First-principles data

monoclinic HfO2, complex formed by Y on the Hf site and a H interstitial defect | DFT-r2SCAN | metastable transition level above valence band (0/-1): 4.73 eV | metastable transition level above valence band (-1/-2): 2.22 eV